DFT results

Y3InO6 in #148 by HSE06 -> enthalpy of formation -3.19 eV per atom
CuTl2As in #63 by r²SCAN -> enthalpy of formation 0.01 eV per atom
W15Mo16Cr in F-43m by r²SCAN -> enthalpy of formation 0.01 eV per atom
LaAgZnAs2 in #156 by r2SCAN+rVV10 -> enthalpy of formation -0.81 eV per atom
NbPtGe in Pnma by r²SCAN -> enthalpy of formation -0.58 eV per atom
La2SnSe in #141 by r2SCAN+rVV10 -> enthalpy of formation -1.61 eV per atom
Ti8Si in #12, without spin polarization by r²SCAN -> enthalpy of formation -0.13 eV per atom
SrCu2GeS4 in #154 by r²SCAN -> enthalpy of formation -0.95 eV per atom